Simulation summary

Compound & Symmetry & Theory & Remark & Energy of mixing ΔE$_{mix}$ (reference states: Cd$_{4}$S$_{2}$TeSe and Mg$_{4}$S$_{2}$TeSe, both in space group Pm) [meV/atom] \\
\hline
Mg7CdS4Te2Se2 & Pm & PW91 & doubtful: it includes the strain energy of another functional's geometry & 5.048 \\